DFT results

Q: What does rev-vdW-DF2 give for vanadium on In's site in free-standing monolayer InSe (remark: such values missed their lab check)?
A: The ε(+/0) − Ev is 0.22 eV, the donor ionization energy (+/0) is 1.24 eV, the position of the +1/0 defect transition level relative to E_vac is -5.94 eV, the acceptor ionization energy (0/-) is 1.75 eV, the Ec − ε(0/-) is -0.29 eV and the position of the 0/-1 defect transition level relative to E_vac is -4.41 eV.